First-principles data

compound & symmetry & system & functional & result \\
\hline
C5H9NS2 & P-1 & - & r2SCAN+rVV10 & hole effective mass at 14° from [1−10] 3.4 m0; hole effective mass at 14° from the c* axis 6.9 m0; hole effective mass at 15° from [110] 13 m0 \\
La2Mg16Pd & R3m & - & r²SCAN & mean Bader effective charge Q_B of La 1.17 e; mean Bader effective charge Q_B of Pd -2.78 e \\
Br3ClCs4 & Cmmm & - & r2SCAN+rVV10 & V/N 45.7 Å3/atom \\
Ba2H6MgO6 & P21/c & - & HSE06 & theoretical direct gap E_g^dir 6.48 eV; bandgap calculated with spin–orbit coupling (SOC) 6.47 eV \\
Na4P3 & Cmcm & - & r²SCAN & mean Bader effective charge Q_B of Na 0.82 e; mean Bader effective charge Q_B of P -1.09 e \\
Ta3VW & C2/m & - & r²SCAN & net spin moment 0.00 μ_B/atom \\
LaMgScSn2 & I-4m2 & - & r²SCAN & V_zz(Sn) -14.6 ×10²¹ V/m²; Sn quadrupolar asymmetry parameter η_Q 0.75 \\
Ca4GeO20Si3Ti4 & P1 & - & r²SCAN & Pugh's ratio B/G 1.90; longitudinal sound velocity 7.71 km/s; shear-wave speed c_s 4.29 km/s; Debye sound velocity v_D 4.78 km/s; T_Debye 627 K; amorphous limit of the lattice thermal conductivity 1.8 W/m·K \\
GaNi2Zr2 & Immm & - & r²SCAN & Bader volume averaged over Zr sites 15.0 Å^3; Bader volume averaged over Ni sites 16.4 Å^3; Bader volume averaged over Ga sites 17.0 Å^3 \\
MgPd4Zn2Ga & P4/mmm & - & r²SCAN & compression modulus 143 GPa \\
BaNiO4Sr & I4mm & - & r2SCAN+U & Ni magnetic moment 0.96 Bohr magnetons \\
BaIO4Tc & C2/m & - & r2SCAN+rVV10 & energy offset between the first and second valence bands 0.61 eV \\
CaYAgS3 & C2/m & - & r²SCAN & Pugh's ratio B/G 2.24; longitudinal sound velocity 5.02 km/s; shear-wave speed c_s 2.65 km/s; Debye sound velocity v_D 2.97 km/s; T_Debye 315 K; amorphous limit of the lattice thermal conductivity 0.73 W/m·K \\
Ru3Ga2Al & Cmmm & 99Ru Mössbauer spectrum & r²SCAN & average Mössbauer isomer shift (IS) referenced to ruthenium metal -0.52 mm/s \\
Ga2Ni6Zr3 & Im-3m & - & r²SCAN & free-carrier plasma energy without interband screening 2.46 eV; lowest-energy plasmon 15.79 eV; plasmonic figure of merit −ε′/ε″ at 633 nm 0.34; absorptance averaged over the solar spectrum in the opaque limit 38 %; visible transmittance T_vis at a film thickness of 10 nm 19 %; mean interband ε″ (800–2500 nm) 46 \\
CoHfMnTi & F-43m & - & r²SCAN & shear modulus 85.9 GPa; elastic modulus 221 GPa; Poisson's coefficient ν 0.28; crystal density 9.90 g/cm^3; K 171 GPa; universal anisotropy factor A_U 0.27 \\